{"formula": "amorphous InGaZnO4 of low density (5.53 g/cm³)", "case": "O atom (neighbours Ga at 1.80 Å (which has 4 O), Ga at 1.90 Å (4 O), Zn at 2.01 Å (5 O); 3.42 Å from the defect) at an O vacancy holding two H (charge 0; as two H on metals; the missing O was bonded to 4 In; nearest metals In at 2.1 Å, In at 2.3 Å, In at 2.3 Å, In at 2.5 Å and Zn at 3.5 Å)", "xc": "LAK ΔSCF on r2SCAN geometries", "remark": "not checked against measurements; a learned potential made the glass; the structure isn't a minimum in HSE06", "O 1s core-level binding energy shift relative to the O average in the defect-free film [eV]": -0.05}
{"formula": "pristine p(2×2)-reconstructed Si(100) with buckled dimers", "case": "Cl atom (bonded to Si of the surface) of reacted SiMeCl3 (split into CH3Cl2Si (on Si) and Cl (on Si)), surface coverage 0.85 nm⁻²", "xc": "PBEsol ΔSCF on r2SCAN+rVV10 geometries", "remark": "not checked against measurements; other products may be lower", "core-level Cl 2p3/2 binding-energy shift (relative to Cl bonded to Si in gaseous SiMeCl3) [eV]": -2.24}
{"formula": "H loss from adsorbed cyclopentadienyl to give cyclo[CCHCHCHCH]* and H* on Ru(10-11)", "xc": "RPBE//rev-vdW-DF2", "forward activation barrier from the adsorbed reactant [eV]": 0.68}
{"formula": "dissociation of adsorbed MoF6 into adsorbed MoF5 and F on CH3-precovered Mo(110) (5.3 CH3 per nm²)", "case": "1.12 nm² surface supercell", "xc": "optB88-vdW//rev-vdW-DF2", "remark": "the same calculation in rev-vdW-DF2 missed its lab check on clean surfaces' barriers; the barrier may be too high, as the path starts above the reactants' lowest state", "forward activation barrier from the adsorbed reactant [eV]": 0.54, "transition-state energy relative to the gas-phase reactant [eV]": -2.41}
{"formula": "single W adatom on a pseudomorphic Ta bilayer on W(110)", "xc": "PBEsol", "remark": "not checked against measurements; the added element's arrangement is assumed", "hopping barrier along the easiest diffusion direction [eV]": 0.660}
{"formula": "free pair of neutral vanadium and iron atoms", "case": "lowest-lying state found, central collision (b = 0), energy in the centre-of-mass frame", "xc": "scalar-relativistic Hartree-Fock", "remark": "not checked against measurements", "distance of closest approach r_0 at E = 10 eV [Å]": 1.484, "distance of closest approach r_0 at E = 30 eV [Å]": 1.157, "distance of closest approach r_0 at E = 100 eV [Å]": 0.892, "distance of closest approach r_0 at E = 300 eV [Å]": 0.691, "distance of closest approach r_0 at E = 1000 eV [Å]": 0.509, "distance of closest approach r_0 at E = 3000 eV [Å]": 0.3455}
{"formula": "amorphous HfO2 with 6.7 OH/nm²", "case": "reaction GaMe3 → GaMe2* + Me* (GaMe3 = trimethylgallium), 1.19 nm² surface unit cell", "xc": "HSE06-D3(BJ)//r2SCAN+rVV10", "remark": "not checked against measurements; one patch of a glass that a learned potential made", "ΔE, separated reactants → adsorbed products [eV]": -0.90}
{"formula": "low quartz (silica)", "case": "Zn substituting for Si (Zn_Si), total magnetic moment 0 μB for q = 0 and 1 μB for q = -1", "xc": "r2SCAN", "remark": "the spin is unsure; this method missed its lab check", "(0/-) level relative to the valence band maximum [eV]": 0.78, "(0/-) level's depth below the conduction band minimum [eV]": 5.83}
{"formula": "bare platinum(111)", "case": "reaction Hf(NMe2)4 → C8H23HfN4* + H* (by C-H scission; Hf(NMe2)4 = tetrakis(dimethylamido)hafnium) at a full inhibitor layer of acetylacetone (enol) (bound by Hacac → C5H7O2* + ½ H2; 2.4 per nm²), supercell area 1.67 nm², p_gas = 10 Pa", "xc": "transition-state theory on optB88-vdW//r2SCAN+rVV10", "remark": "not checked against measurements; assumes that the H is carried off; with estimated vibrations", "log10(r_net / s⁻¹) per site at 150 °C, competing reactions neglected": 0.1, "log10(r_net / s⁻¹) per site at 250 °C, competing reactions neglected": -1.1, "log10(r_net / s⁻¹) per site at 350 °C, competing reactions neglected": -1.8}
{"formula": "Mg at the Σ5 (001) twist grain boundary in fcc Cu", "case": "one solute atom per 0.64 nm²", "xc": "r2SCAN", "remark": "this method missed its lab check", "E_seg at the most favorable segregation site, relative to a substitutional site in bulk Cu (negative if bound) [eV]": -0.47}
{"formula": "electron-impact ion-pair formation from gas-phase WCl4(NH2) giving WCl3(NH2)⁺ and Cl⁻", "xc": "r2SCAN-D4//ωB97X-D3(BJ)", "remark": "not checked against measurements", "thermodynamic threshold (T = 0 K) [eV]": 7.15}
{"formula": "gaseous Si(vinyl)3", "case": "name: trivinylsilicon", "xc": "ωB97M-V//ωB97X-D3(BJ)", "Si 3p character of the orbital vacated on vertical ionization [%]": 56, "C 2p character of the orbital vacated on vertical ionization [%]": 34, "Si 3s character of the orbital vacated on vertical ionization [%]": 7, "√⟨r²⟩ of the orbital emptied upon vertical ionization [Å]": 2.2}
{"formula": "beta-ruthenium tetraphosphide", "xc": "RPBE//rev-vdW-DF2", "remark": "not checked against measurements", "formation enthalpy at 298 K including harmonic vibrational contributions, with solid Ru and black phosphorus as reference states [eV atom⁻¹]": -0.452}
{"formula": "gas-phase dissociative electron attachment e⁻ + CuCp(N2) → CuCp⁻ + N2", "xc": "PBE0-D3(BJ)//ωB97X-D3(BJ)", "remark": "not checked against measurements; a structure keeps a stray imaginary mode", "thermodynamic threshold (T = 0 K) [eV]": 0.30}
{"formula": "an extra Pt atom in amorphous Ta4N5", "case": "relaxed from the largest voids, mean over sites", "xc": "r2SCAN", "remark": "a learned potential made the glass", "net Bader charge on Pt in the relaxed resting position [e]": -0.92, "volume enclosed by the zero-flux surfaces around Pt at its equilibrium site [Å3]": 21.1, "magnetic moment of Pt at rest [Bohr magnetons]": 0.0, "nearest-neighbor distance of Pt in the relaxed structure [Å]": 2.34}
{"formula": "amorphous InGaZnO_x (In/Ga/Zn molar ratio 2/1/1)", "case": "O atom (neighbours Ga at 1.89 Å (which has 4 O), In at 2.11 Å (6 O), Zn at 2.14 Å (4 O), In at 2.25 Å (6 O); 3.95 Å from the defect) at an O vacancy (charge +2; the missing O was bonded to 2 In, 1 Ga and 1 Zn; nearest metals Zn at 2.2 Å, Ga at 2.4 Å, In at 2.4 Å, In at 2.6 Å and Zn at 3.5 Å), broadening of 1 eV, energy axis shifted so the ZnO peak matches experiment", "xc": "r2SCAN with a full core hole", "remark": "not checked against measurements; a learned potential made the glass", "O K-edge absorption intensity at the top of peak 1 of 4 (as a cross section) [Mb]": 1.01, "O K-edge XAS intensity at the top of peak 2 of 4 (as a cross section) [Mb]": 1.00, "maximum cross-section of the 3rd of 4 peaks in the O K-edge absorption spectrum [Mb]": 0.82, "absolute height of the 4th of 4 oxygen K-edge XAS peaks [Mb]": 0.53}
{"formula": "TiO2 (anatase, (101) surface, no adsorbates)", "case": "ordered monolayer of the thiol C18H38S (R-SH → RS* + H*, R = octadecyl, H* on a surface anion), grafting density 5.17 molecules/nm², 2 per simulation cell", "xc": "BEEF-vdW on rev-vdW-DF2 geometries", "remark": "not checked against measurements; not every molecule is bonded to the surface; protons moved, so the layer isn't quite the equation's product", "ΔE_rxn per molecule (vs uncoated surface + gas, negative if favourable) [eV]": -1.60}
{"formula": "amorphous InGaZnO_x (In/Ga/Zn molar ratio 3/2/1)", "case": "In atom (neighbours O at 2.14, 2.16, 2.17 and 2.27 Å; H at 1.79 Å; nearest metal Ga at 2.98 Å; 1.79 Å from the defect) at an O vacancy holding two H (charge +2; as one H on metal and a hydroxyl; the missing O was bonded to 2 In and 1 Zn; nearest metals In at 1.9 Å, Zn at 2.3 Å, In at 2.6 Å, Ga at 2.9 Å and Ga at 3.3 Å)", "xc": "LAK on r2SCAN geometries", "remark": "such values missed their lab check, which had only other elements; a learned potential made the glass", "C_Q(¹¹⁵In) [MHz]": -220, "quadrupolar asymmetry parameter η_Q": 0.78}
{"formula": "fluorinated α-Al2O3(0001) with 10.2 F/nm²", "case": "reaction Al(HCOO)* + 2 F* → Al vacancy + AlF2(HCOO)(g) at a top Al atom (originally bonded to 3 F and 3 O), for a reconstructed variant of the surface, lateral cell area 1.37 nm²", "xc": "rev-vdW-DF2//r2SCAN+rVV10", "remark": "not checked against measurements; the starting site has a lower form; the surface has many rebuilt forms, and lower ones may exist", "energy change on desorption of the etch product [eV]": 4.52}
{"formula": "bare CoSi2(111), ending in a Si-Co-Si trilayer", "case": "Zr atom (bonded to 4 Cl, and to Co and 2 Si of the surface) of intact adsorbed ZrCl4, coverage 0.91 per nm²", "xc": "RPBE ΔSCF on r2SCAN+rVV10 geometries", "remark": "not checked against measurements; at best metastable, as a reacted form is lower; less sure for a transition metal in a compound", "Zr 3d5/2 BE shift from Zr with 4 bonded Cl neighbors in ZrCl4 vapor (WF of the adsorbate-free surface added) [eV]": -3.36}
{"formula": "surface reaction MoOBr4(a) → MoBr4(a) + O(a) on the Si termination of hexagonal MoSi2(10-11)", "xc": "RPBE//rev-vdW-DF2", "remark": "the surface itself rearranges; only an estimate, as no saddle converged; further bonds break past the saddle", "forward activation barrier from the adsorbed reactant [eV]": 0.37}
{"formula": "free-standing (100) slab of monoclinic (P21/c) Hf0.5Zr0.5O2 with 8 cation layers", "case": "clean surfaces, Hf and Zr occupying alternate lattice planes", "xc": "LDA on r2SCAN+rVV10 geometries", "remark": "not checked against measurements", "specific surface energy (mean of both faces) [J/m2]": 1.92, "energy measured from that of the bulk P21/c monoclinic structure [meV per cation]": 410.6, "magnitude of the vacuum-level offset between the two faces [eV]": 0.00}
{"formula": "a single C adatom on bare AlN(10-10)", "xc": "transition-state theory on r2SCAN+rVV10", "remark": "this method missed its lab check on barriers", "k_hop,2 per path, second-easiest direction (T = 25 °C) [s⁻¹]": 6e-33, "k_hop,2 per path, second-easiest direction (T = 100 °C) [s⁻¹]": 7.5e-24, "k_hop,2 per path, second-easiest direction (T = 250 °C) [s⁻¹]": 1.8e-13, "k_hop,2 per path, second-easiest direction (T = 400 °C) [s⁻¹]": 1.1e-07}
{"formula": "zirconium monosilicide", "sg": "Cmcm, #63", "case": "jump of one host Zr atom into a neighboring Zr vacancy, jump vector (-0.5, -0.21, -0.5) in fractional coordinates, jump length 3.38 Å", "xc": "RPBE", "remark": "not checked against measurements", "energy barrier E_b [eV]": 3.15}
{"formula": "w-CoO(0001) with a bridging OH density of 5.7 × 10¹⁴ cm⁻² (Co native oxide model)", "case": "tetrakis(dimethylamido)hafnium adsorbed on a full inhibitor layer of aniline (bound by aniline + OH* → C6H6N* + H2O; 3.6 per nm²), less one molecule per cell,, 1.40 nm² surface unit cell", "xc": "rev-vdW-DF2//r2SCAN+rVV10", "remark": "not checked against measurements; includes a rearrangement of the surface; this method nearly closes the oxide's gap", "non-dissociative adsorption energy (negative if bound) [eV]": -0.88}
{"formula": "rhodium aluminide", "sg": "Pm-3m, #221", "case": "randomly placed Al atoms on Rh sites, concentration 6% on the rhodium sublattice, 2.8 per 100 sites overall", "xc": "PBEsol", "Fermi-level DOS per atom [states/(eV atom)]": 0.35}
{"formula": "zinc- and hafnium-codoped wurtzite AlN, with 16.7% and 16.7% of cation sites occupied, respectively", "case": "(0001) film, ε_xx = ε_yy = +3%, single SQS cell (Al32Zn8Hf8N48), single ferroelectric domain", "xc": "PBEsol", "remark": "the same calculation in r2SCAN+rVV10 missed its lab check", "effective piezoelectric coefficient d33,f of a clamped film along the film normal [pm/V]": 18.17}
{"formula": "diamond (carbon)", "case": "In on a lattice site (In_C), charge state +1, 2 unpaired electrons, free-carrier scattering neglected, defect concentration 1 × 10²⁰ cm⁻³", "xc": "r2SCAN + T-matrix and Boltzmann transport", "remark": "this method missed its lab check on dopants that give free carriers; leaves out scattering by the defect's spin or reorientation; rough, as its spin state depends on the k-points", "mean rate of pure mass-difference scattering of phonons by defects at 4 THz [ns⁻¹]": 5.6, "mean rate of pure mass-difference scattering of phonons by defects at 6 THz [ns⁻¹]": 93, "mean rate of pure mass-difference scattering of phonons by defects at 8 THz [ns⁻¹]": 930, "mean rate of pure mass-difference scattering of phonons by defects at 12 THz [ns⁻¹]": 110, "mean rate of pure mass-difference scattering of phonons by defects at 16 THz [ns⁻¹]": 61, "mean rate of pure mass-difference scattering of phonons by defects at 24 THz [ns⁻¹]": 76}
{"formula": "β-Si3N4(0001) functionalized with NH2 at 6.0/nm² and NH at 6.0/nm²", "case": "band of the antisymmetric Si-N stretch of NH bonded to two Si (one mode per cell) at the reacting site after the step N-H* + SiMe3Cl → N-SiMe3* + HCl, 1.5 nm² supercell", "xc": "PBEsol", "remark": "not checked against measurements; the product may have lower forms; rough, from few k-points", "IR band intensity per simulation cell (sum over both field directions parallel to the surface) [km/mol]": 140}
{"formula": "gaseous GaFCl2", "case": "name: dichlorofluorogallium", "xc": "ωB97M-V//ωB97X-D3(BJ)", "Ga 4s component of the MO hosting the attached electron after geometry relaxation of the anion [%]": 39, "Cl 3p component of the MO hosting the attached electron after geometry relaxation of the anion [%]": 25, "Ga 4p component of the MO hosting the attached electron after geometry relaxation of the anion [%]": 21, "F 2p component of the MO hosting the attached electron after geometry relaxation of the anion [%]": 6, "excess-electron orbital weight outside the occupied free-atom shells (relaxed anion) [%]": 8, "root-mean-square radius of the excess electron's orbital at the optimized anion geometry [Å]": 2.0}
{"formula": "the aqueous equilibrium [MoO4]²⁻ + C2H4O3 ⇌ [MoO3(C2H2O3)]²⁻ + H2O", "case": "ligand, in any protonation state: glycolate", "xc": "DLPNO-CCSD(T)/CBS//B3LYP-D4 plus ωB97M-V/SMD solvation with no outer waters", "remark": "not checked against measurements, and ωB97M-V/SMD's mean absolute error on binding constants is 8.1 log units", "logarithmic equilibrium constant log K at 25 °C": 7.2}
{"formula": "single Au atom on free-standing graphene with a V4 pore formed by removing a C atom together with its three nearest neighbours, 6 rim atoms each capped by one H", "xc": "rev-vdW-DF2 on r2SCAN+rVV10 geometries", "remark": "the same calculation in r2SCAN+rVV10 missed its lab check", "E_sheet + E_free atom − E_sheet+atom at the most stable site [eV]": 1.37, "energy at the global minimum site vs. adatom on the pristine sheet [eV]": -1.00}